Simulation summary

formula; space group; case; functional; average outward movement of the atoms coordinating the defect site [Å]; max. displacement of host atoms [Å]
rhombohedral Al3BGa2N6; R3; neutral antisite aluminum on the boron sublattice, supercell size: 48 atoms; HSE06; 0.221; 0.229
Rh2Te; P31m; neutral Te vacancy (site 2 of 2), 27-atom cell; r2SCAN; -0.224; 1.018
La2Pd5Ge2; P4/mmm; neutral Pd-on-La antisite (12-fold site), 36-atom cell; r2SCAN; -0.122; 0.158
cubic PuSe (plutonium monoselenide); Pm-3m; neutral plutonium monovacancy, supercell size: 32 atoms; PBEsol; 0.072; 0.153
Rh9Co2Zn; P4/mmm; neutral Rh vacancy (site 1 of 4), 48-atom cell; r2SCAN; -0.027; 0.053
C14 Nb2Ni3Si; -; neutral niobium monovacancy, supercell size: 36 atoms; r2SCAN; -0.042; 0.270
monoclinic CHf2Mo4N5; C2; neutral nitrogen monovacancy (site 2 of 3), supercell size: 36 atoms; r2SCAN; 0.043; 0.078
rhombohedral CrSe8Sn4; R-3m; neutral tin monovacancy (site 1 of 2), supercell size: 26 atoms; PBEsol; -0.014; 0.131